{"formula": "Mg2ZrSiO6", "sg": "R3, rhombohedral", "xc": "GGA-PBE", "average volume per atom [Å³/atom]": 10.3}
{"formula": "ZrNb3C4", "sg": "R-3m, rhombohedral", "case": "under biaxial strain of +1% in the (0001) plane", "xc": "GGA-PBEsol", "average volume per atom [Å³/atom]": 11.5}
{"formula": "wurtzite BAs", "sg": "P63mc", "case": "-1.2% biaxial strain in the (0001) plane", "xc": "GFN1-xTB (tight binding)", "energy relative to the unstrained structure [meV atom⁻¹]": 5.064, "mean in-plane stress σ_∥ (positive = tensile) [GPa]": -5.317}
{"formula": "CoPdTe4", "sg": "P2/m, monoclinic", "xc": "LDA", "softest optical mode frequency at q = 0 (negative if unstable) [cm⁻¹]": 88.57}